Computed values

[ωB97M-V/SMD//B3LYP-D4] 1st intermediate of Si-Ge cleavage by aq. HF2⁻ (Si(GeH3)(OH)2-GeH3, cluster model for SiGe), 6 further explicit waters, etchant at 1 mol/L, associative path; at this point: adduct: Wiberg bond order between the central Si and the leaving Ge = 0.85, IAO net charge q(Si) of the central atom = 1.29 e, net atomic charge of the leaving Ge from IAO population analysis = 0.12 e, WBI(Si–F, new bond) = 0.40